According to LDA + Kubo-Greenwood on PBEsol geometries, randomly distributed substitutional Ti on Sc sites in cubic Al3Sc [#221] (c = 5.8/100 per lattice site, or 23% relative to Sc sites only, static ions, directional average) (remark: the extrapolation to zero broadening is over 20% unsure) has a residual electrical resistivity of 9.4 uOhm cm and a concentration-normalised residual resistivity of the defects of 1.6 μΩ cm per % of sites.
According to r²SCAN, Ca on Hf's site next to Zr on Hf's site in monoclinic HfO2 [P21/c] (charge -2, atom: Zr with 7 O at 1.96 to 2.30 Å, part of the defect) has a ground-state partial charge on zirconium from Bader analysis of 2.63 e.
At the r²SCAN-D4//ωB97X-D3(BJ) level, the gas-phase abstraction Cu(acac)2 + O → Cu(CH3C(O)CHC(CH2)O)(acac) + OH (acac: acetylacetonate) (remark: the same calculation in ωB97M-V missed its lab check on transition metals' reaction enthalpies) shows a ΔrH(298 K) of -62.5 kJ/mol.
According to rev-vdW-DF2, an ordered monolayer of the alcohol C8H18O (R-OH → RO* + H*, R = octyl, H* on a surface anion) on pristine (10-10) face of AlN (3.24 molecules/nm², 1 per cell) (remark: this kind of calculation missed its lab check) has a film thickness from the topmost atom of the uncoated substrate to the topmost atom of the monolayer, ignoring hydrogen of 7.5 Å.
At the RPBE + Boltzmann transport level, Lu2Ni2Al [Immm] (remark: the same calculation in r2SCAN missed its lab check) shows a λa at 295 K, electron mean free path from (ρλ)_a/ρph,a of 7.79 nm, an EMFP at 295 K, ∥ b (ρλ product / phonon-limited resistivity) of 5.69 nm, an EMFP at 295 K, ∥ c (ρλ product / phonon-limited resistivity) of 5.41 nm, a current-weighted electron mean free path along the a axis at 295 K of 8.31 nm, a current-weighted electron mean free path along the b axis at 295 K of 6.38 nm and a current-weighted average electronic mean free path in the c direction at 295 K of 6.04 nm.
According to rev-vdW-DF2, atomic F on the Si-terminated C49-TiSi2(021) surface (axes a < c < b, 1.2 F atoms/nm², most stable site) (remark: the real surface would probably be partly covered by its own adatoms) has a lowest of the three vibrational frequencies of F (host atoms fixed) of 154 1/cm, a middle of three vibrational eigenfrequencies with only the F atom free to move of 165 1/cm and a highest of the three vibrational frequencies of F (host atoms fixed) of 483 1/cm.
At the r²SCAN+rVV10 level, the reaction Si(SiH3)4(g) → Si(SiH3)3* + SiH3* (dissociative adsorption) at the two atoms of one dimer (bare Si and bare Si) on 2×1-reconstructed Si(001) with all other surface sites terminated by H (2.36 nm² supercell) (remark: not checked against measurements) shows a pre-reaction adsorption energy (negative = energetically favorable) of -0.58 eV and a product energy relative to the isolated reactants of -2.86 eV.
According to HSE06, Mn on Ga's site next to S on N's site in wurtzite GaN [P63mc] (net spin 3 μB at charge +2 and 4 μB at charge +1) (remark: the pair isn't bound at some charges; such energies were too low in their lab check) has a classical (Franck-Condon) emission energy for radiative electron capture at charge +2 of 2.28 eV and an E_abs for hole photoemission to the valence band from q = +2 (vertical) of 0.94 eV.
According to harmonic transition-state theory on RPBE//rev-vdW-DF2, the reaction HfCp(NH)Cl* → HfCpNCl* + H* on Hf/N-terminated HfN(100) (remark: the barrier may be too low, as DFT didn't follow the whole path) has a log10 of the forward rate constant in s⁻¹ at 200 °C of -2.4, a log10 of the forward rate constant in s⁻¹ at 300 °C of 0.3, a log10 of the forward rate constant in s⁻¹ at 400 °C of 2.2 and a log10 of the backward rate constant in site⁻¹ s⁻¹ at 300 °C and unit coverages of 2.2.
At the optB88-vdW//rev-vdW-DF2 level, the reaction Al(C2H5)2(MeCp)* → Al(C2H5)2* + (MeCp)* on Al-terminated D023-ZrAl3(110) (remark: the same calculation in rev-vdW-DF2 missed its lab check; a reactant or product has no intact minimum) shows an intrinsic activation energy of the surface step, from the adsorbed reactant of 0.23 eV and a transition-state energy relative to the gas-phase reactant of -1.07 eV.
According to PBEsol on HSE06 geometries, Mg on Al's site next to a vacancy of Al in theta-Al2O3 [C2/m] (charge -1, spin 3/2, on the Al site with 4 O at a mean 1.77 Å and the Al site with 6 O at a mean 1.93 Å, about Cs symmetry, nucleus: Mg with 6 O at 1.99 to 2.15 Å, part of the defect, 3.56 Å from the atom with the most spin) (remark: the ground state is unsure; the isotropic part lacks core polarization) has an isotropic HFCC of magnesium-25 of 0.28 MHz and a ²⁵Mg axial hyperfine parameter b (A∥ = a + 2b) of -0.06 MHz.
At the HSE06 level, an O vacancy near the interface of SiO2 on Si0.5Ge0.5(001) strained to Si (2.0 Å into the amorphous SiO2 from interface 1, total charge +1, reaction: among the atoms of Si-H-Si, a step that breaks Si-H and forms Si-Si and O-H) (remark: one path at one site in one model; a more direct path may be much lower; not checked against measurements) shows an activation energy of the forward reaction of 2.70 eV.
According to r²SCAN ΔSCF, an In atom (with a share of the trapped electrons; neighbours O at 2.25, 2.30, 2.35 and 2.44 Å; nearest metal Zn at 3.21 Å; 2.29 Å from the defect) at an O vacancy (charge 0; the missing O was bonded to 1 In, 1 Ga and 1 Zn; nearest metals In at 2.3 Å, Zn at 2.3 Å, Ga at 2.6 Å, Ga at 2.6 Å and Zn at 3.2 Å) in amorphous 1:4:1 indium-gallium-zinc oxide (remark: not checked against measurements; a learned potential made the glass; it may ionize in a larger cell; includes a lasting rearrangement of the glass) has an In 3d chemical shift in binding energy, referenced to the average of all In sites in the defect-free film of -1.21 eV.
At the PBEsol ΔSCF on r²SCAN+rVV10 geometries level, a C atom (in C4H10AlO; bonded to H, O and 2 C) of the adsorbed product of the step N-H* + AlMe2(OiPr) → N-AlMe(OiPr)* + CH4 on low-cristobalite SiO2(101) covered with NH2 at an areal density of 4.9 nm⁻² (surface concentration Γ = 0.61 nm⁻²) (remark: its lab check passed, but had no case like this; one of several forms of this termination; the surface is metastable, as it has a lower form; the product may have lower forms) shows a C 1s BE (vs. E_vac of the adsorbate-free surface, one-point calibration to experiment) of 290.43 eV.
According to r²SCAN+rVV10, CF2 adsorbed on bare Ru(10-10) (coverage 1.09 per nm², intact) (remark: at best metastable, as a reacted form is lower in r2SCAN+rVV10) has an E_def(surface) of 0.09 eV, a ΔE_def of the adsorbate of 0.32 eV, an interaction energy (E_int) of the distorted fragments, adsorbate and surface of -3.42 eV, a ΔEc,nl on adsorption (nonlocal dispersion term) of -0.26 eV, a change in vibrational zero-point energy (ZPE) due to adsorption of 0.05 eV and a largest harmonic wavenumber of the adsorbed species of 1025 1/cm.
At the r²SCAN molecular dynamics level, the recoil ejection of ZnCl from the surface of initially bare wurtzite ZnO(10-10), then modified (O replaced by 2 Cl: 1.5 per nm²) (kick along the outward normal to the group ZnCl as a whole with ligands that it shared with its neighbours, which has 2 Zn-O, 1 Zn-Cl and 2 Cl-Zn bonds to the surface and whose Zn lies 2.85 Å below the highest atom, 1.34 nm² cell at 0 K, one trajectory after a recoil of 6.541 eV, the departing fragment being the kicked atoms with any ligands that hung on them, less any that have broken away) shows a rise of the departing fragment at 165.17 fs of 3.52 Å, a rise of the departing fragment at 207.17 fs of 4.02 Å and a rise of the departing fragment at 264.17 fs of 4.50 Å.